Computed values

Q: What does DFT-r2SCAN give for YLuV2Se8 in I-4 ((001) in-plane biaxial strain of -0.75%)?
A: The strain normal to the (001) plane is 0.930 %.

Q: What does DFT-PBEsol give for AlPt in Pm-3m (on the lattice of ScPt)?
A: The mean distance to the nearest neighbour is 2.823 Å and the mean distance from the Al site to its 8 nearest neighbours is 2.823 Å.